formula; case; theory; remark; (+2/+1) charge transition level above the a-Al2O3 VBM [eV]; trap depth below the conduction band of amorphous Al2O3, +2/+1 transition [eV]; (+2/+1) charge transition level above the a-SiO2 VBM [eV]; trap depth below the conduction band of amorphous SiO2, +2/+1 transition [eV]; (+1/0) charge transition level above the a-Al2O3 VBM [eV]; trap depth below the conduction band of amorphous Al2O3, +1/0 transition [eV]
V_O defect in the interface region of a-Al2O3 on a-SiO2; 1.4 Å into the amorphous SiO2 from interface 2, at a site bonded to 1 Al + 1 Si; DFT-HSE06; "one site in one model; a metastable level; not converged with the cell's size; this method missed its lab check"; 3.70; 1.73; 4.19; 3.28; 2.40; 3.04